Calculated properties

DFT-r2SCAN gives YRhSb (110) in F-43m, #216 (thickness t = 9.1 Å) a density of states N(E) averaged over approximately EF ± 0.2 eV of 0.676 states/eV per atom. DFT-r2SCAN predicts that a neutral Sb vacancy (site 2 of 6) in In4Al3AsSb6 in P1, #1 (28-atom host supercell) has an average displacement of first-nearest-neighbor atoms away from the defect site of -0.234 Å and a displacement d_max of the most displaced host atom of 0.731 Å. AM05 gives V3RuTe6 in R-3, #148 (remark: not the ground state; doubtful: it includes the strain energy of another functional's geometry) an E_f of -0.23 eV atom⁻¹. DFT-HSE06 predicts that MgLaScIn in F-43m, #216 has a density of states N(E) averaged over approximately EF ± 0.4 eV of 0.571 states/eV per atom. DFT (LDA) predicts that a neutral Au vacancy (next to 12 Au) in Au4Ag in I4/mmm, #139 (Ag-rich environment, 25 atoms per supercell) (remark: doubtful: it includes the strain energy of another functional's geometry) has a formation energy of 1.55 eV. DFT-r2SCAN predicts that a Zr-for-Hf substitution in HfTiP in P31m, #157 (1-in-9 replacement) has a density of states N(E) averaged over approximately EF ± 0.4 eV of 0.795 states/eV per atom. DD-r²SCANH gives Na2ScSbS4 in P2/m, #10 a calculated electronic band gap of 2.25 eV. DFT (LDA) gives a neutral Ga-on-P antisite (site 3 of 3) in Ga6NP3As2 in Pm (24-atom cell, from the pure elements) (remark: doubtful: it includes the strain energy of another functional's geometry) a formation energy of 1.79 eV.